Computed values

monoclinic AlInBi4Se8 (P2/m) by PBEsol (remark: doubtful: it relaxed to a cell whose proportions differ from the given one's by over 8%) → mean atomic volume 25.9 Å^3/atom